Task: estimate the DFT (r2SCAN) result for V5CuSi2 [P-4m2].
Answer: density 6.136 g/cm3, ⟨d_NN⟩ 2.385 Å, unit-cell parameter a 4.604 Å, lattice constant c 4.781 Å and mean Cu-site bond distance (CN = 14) 2.715 Å

Task: estimate the DFT (r2SCAN) result for PtNi15 [P-6m2].
Answer: density 10.20 g/cm3, ⟨d_NN⟩ 2.465 Å, unit-cell parameter a 4.961 Å, lattice constant c 8.215 Å and mean Ni-site bond distance (CN = 12) 2.491 Å

Q: What does hybrid DFT (HSE06) give for SiSn [P3m1]?
A: The density is 4.497 g/cm3, the ⟨d_NN⟩ is 2.600 Å, the unit-cell parameter a is 4.243 Å, the lattice constant c is 17.38 Å and the mean Sn-site bond distance (CN = 4) is 2.601 Å.

Q: What does DFT (r2SCAN) give for NaCP [Cm] (at 0.5 GPa)?
A: The density is 1.691 g/cm3, the ⟨d_NN⟩ is 1.904 Å and the avg. 1NN shell distance (P site) is 1.587 Å.

Q: What does DFT (r2SCAN) give for Rb2BaPtO4 [I-4m2]?
A: The density is 6.317 g/cm3, the ⟨d_NN⟩ is 2.267 Å, the unit-cell parameter a is 6.474 Å, the lattice constant c is 7.117 Å and the avg. 1NN shell distance (Rb site) is 2.830 Å.

Task: estimate the DFT (r2SCAN) result for Cu2ZnGaTe4 [Ama2].
Answer: density 5.943 g/cm3, ⟨d_NN⟩ 2.561 Å, unit-cell parameter a 8.439 Å, lattice parameter b 8.522 Å and lattice constant c 12.01 Å

Task: estimate the HSE06+D3 result for SbH4Br [P4/nmm].
Answer: density 3.712 g/cm3, ⟨d_NN⟩ 1.842 Å, unit-cell parameter a 6.273 Å, lattice constant c 4.678 Å and mean Sb-site bond distance (CN = 4) 1.680 Å

Q: What does DFT (r2SCAN) give for HfNbCrN3 [C2/c]?
A: The density is 9.560 g/cm3, the ⟨d_NN⟩ is 2.138 Å, the unit-cell parameter a is 5.428 Å, the lattice parameter b is 9.316 Å, the lattice constant c is 5.330 Å and the β angle of the conventional unit cell is 109.6 °.